Computed values

LDA gives ScMnFe2Co2 intermetallic (space group Imm2) (remark: doubtful: it includes the strain energy of another functional's geometry) a ScMnFe4–ScMnCo4 mixing energy (F-43m endmembers as reference) of -15.24 meV/atom.
LDA predicts that ScMnFe3Co intermetallic (space group R3m) (remark: doubtful: it includes the strain energy of another functional's geometry) has a ScMnFe4–ScMnCo4 mixing energy (F-43m endmembers as reference) of -20.77 meV/atom.